Simulation summary

CdZnSe2 in R-3m by GGA-PBE (remark: doubtful) -> DOS within ~0.2 eV of E_F 0.224 states/eV per atom
indium antimonide in P4/mmm, No. 123, Cmmm starting structure by r²SCAN -> DOS within ~0.2 eV of E_F 0.502 states/eV per atom, ⟨v_F⟩ 10.09 10⁵ m/s, energy per atom referenced to the P4/mmm structure 0.00 meV per atom
WC-type molybdenum phosphide, uniaxially strained by +3.6% along [112̄0], zero transverse strain by GGA-PBE -> DOS within ~0.2 eV of E_F 0.456 states/eV per atom, ⟨v_F⟩ 5.468 10⁵ m/s, strain-induced change in total energy 18.20 meV per atom, uniaxial stress (tension positive) 10.89 GPa
Co₃Pd₃Si₂Ge in Pm, No. 6, +6.75% shear deformation between [001] and [010] by GGA-PBEsol -> DOS within ~0.2 eV of E_F 0.798 states/eV per atom, spin polarisation of the electronic states near the Fermi level -44.84 %, largest atomic spin magnetic moment 1.075 Bohr magnetons, strain-induced change in total energy 14.41 meV per atom, shear stress 5.221 GPa
ordered Mg₀.₅Cd₀.₅SnSe₂ in Cmmm, No. 65 by PBE+D3(BJ) -> DOS within ~0.2 eV of E_F 0.145 states/eV per atom
In₂NAs in R3m, No. 160, uniaxially strained by +2% along [0001], zero transverse strain by GGA-PBEsol -> DOS within ~0.2 eV of E_F 0.167 states/eV per atom, strain-induced change in total energy 3.776 meV per atom, uniaxial stress (tension positive) 2.896 GPa
MnRuAs in P-62m by GGA-PBE -> DOS within ~0.2 eV of E_F 0.447 states/eV per atom, spin polarisation of the electronic states near the Fermi level -38.23 %, largest atomic spin magnetic moment 3.586 Bohr magnetons
CuAl2-type NiZr₂ by r²SCAN -> DOS within ~0.2 eV of E_F 0.935 states/eV per atom, melting temperature 1236 K; vs observed: melting point 1440 K (CuAl2 type (C16))
Au-Zr compound AuZr₂ in I4/mmm, No. 139, at the lattice parameters of CuZr₂ by GGA-PBE -> DOS within ~0.2 eV of E_F 0.491 states/eV per atom
CsCl-type AuCd by SCAN -> DOS within ~0.2 eV of E_F 0.241 states/eV per atom
Rh-Cu-Al compound RhCuAl₆ in P6̄m2, No. 187, pressurized to 2.5 GPa by LAK -> DOS within ~0.2 eV of E_F 0.317 states/eV per atom
Au-Cu compound Au₃Cu in Pm3̄m, No. 221 by GGA-PBEsol (remark: doubtful) -> DOS within ~0.2 eV of E_F 0.319 states/eV per atom
Cd₂PbSnS₄ (cadmium lead tin sulfide) in Cmmm, No. 65, at the lattice parameters of Hg₂PbSnS₄ by r²SCAN -> DOS within ~0.2 eV of E_F 0.135 states/eV per atom
CrAlF₅ (chromium aluminum fluoride) in Immm, No. 71 by RPBE -> DOS within ~0.2 eV of E_F 0.126 states/eV per atom, spin polarisation of the electronic states near the Fermi level 100 %, largest atomic spin magnetic moment 3.757 Bohr magnetons
Tl-Bi compound TlBi in Pm3̄m, No. 221 by PBEsol+D3 -> DOS within ~0.2 eV of E_F 0.556 states/eV per atom, ⟨v_F⟩ 11.50 10⁵ m/s
Pb₂TiNbO₆ (lead titanium niobium oxide) in P4/mmm, No. 123, -3% uniaxial strain parallel to [110] by GGA-PBEsol -> DOS within ~0.2 eV of E_F 0.233 states/eV per atom, uniaxial stress (tension positive) -5.534 GPa
Hg₂PBr in R3m, No. 160, biaxially strained by +3% in the (0001) plane, cell otherwise fixed by PBE+D4 -> DOS within ~0.2 eV of E_F 0.112 states/eV per atom
NbMoSi₄ (niobium molybdenum silicide) in Cmmm, No. 65, at the lattice parameters of CoMoSi₄ by GGA-PBE -> DOS within ~0.2 eV of E_F 0.258 states/eV per atom
TaSnS₄ (tantalum tin sulfide) in P2/m, No. 10 by r2SCAN+D3(BJ) -> DOS within ~0.2 eV of E_F 0.399 states/eV per atom
Ni₃AlC (nickel aluminum carbide) in Pm3̄m, No. 221 by LDA (remark: doubtful: the average over energy may be far from the value at the Fermi level itself, and can even change the other way) -> DOS within ~0.2 eV of E_F 0.409 states/eV per atom
Tl-Sr-Hg compound TlSrHg₂ in Fm3̄m, No. 225, at the lattice parameters of NaSrHg₂ by WC -> DOS within ~0.2 eV of E_F 0.538 states/eV per atom, ⟨v_F⟩ 8.467 10⁵ m/s
Ti₂NbN₃ (titanium niobium nitride) in P3̄m1, No. 164, ε_biax = -1% in the (0001) plane by GGA-PBE -> DOS within ~0.2 eV of E_F 0.453 states/eV per atom, average of the two in-plane principal stresses (tension taken as positive) -4.803 GPa
hafnium monosilicide in Cmmm, No. 65 by LDA -> DOS within ~0.2 eV of E_F 0.416 states/eV per atom
MnSnSe₃ (manganese tin selenide) in R3, No. 146, nonmagnetic calculation by GGA-PBEsol -> DOS within ~0.2 eV of E_F 0.801 states/eV per atom